DFT results

LaFe (space group R-3m) by MACE-MPA-0 (machine-learned potential) (remark: without LO-TO splitting) → highest Γ-point phonon frequency 179 cm^-1
mercury zinc telluride Hg2ZnTe3 (space group I-4m2, #119) by GGA-PBEsol (remark: without LO-TO splitting) → highest Γ-point phonon frequency 171 cm^-1
Pd3Cu2 intermetallic (space group P4/mmm, #123) by EAM (force field) (remark: without LO-TO splitting) → highest Γ-point phonon frequency 237 cm^-1
Zr3Co2PtAl3 intermetallic (space group P-62m, #189) by GGA-PBEsol (remark: without LO-TO splitting) → highest Γ-point phonon frequency 369 cm^-1
Ta2Pt4Ni3 intermetallic (space group C2/m, #12) by GGA-PBEsol (remark: without LO-TO splitting) → highest Γ-point phonon frequency 217 cm^-1
NbMoPt4 intermetallic (space group Pmmm, #47) by PET-OMat-S (machine-learned potential) (remark: without LO-TO splitting) → highest Γ-point phonon frequency 204 cm^-1
Ba3Au intermetallic (space group R-3m, #166) by PET-OMAD-S (machine-learned potential) (remark: without LO-TO splitting) → highest Γ-point phonon frequency 86 cm^-1
Au2Ag3Zn6 intermetallic (space group C2/m, #12) by SevenNet-l3i5 (machine-learned potential) (remark: without LO-TO splitting) → highest Γ-point phonon frequency 201 cm^-1
TaRu3Co2Al4 intermetallic (space group Amm2, #38) by PET-OMat-S (machine-learned potential) (remark: without LO-TO splitting) → highest Γ-point phonon frequency 373 cm^-1
Mg3RhPt2 intermetallic (space group P-3m1, #164) by GGA-PBEsol (remark: without LO-TO splitting) → highest Γ-point phonon frequency 326 cm^-1
LaRu2Sb2 (space group I4/mmm) by GGA-PBEsol (remark: without LO-TO splitting) → highest Γ-point phonon frequency 253 cm^-1
In2BSb3 (space group I-4m2, #119) by GGA-PBEsol (remark: without LO-TO splitting) → highest Γ-point phonon frequency 453 cm^-1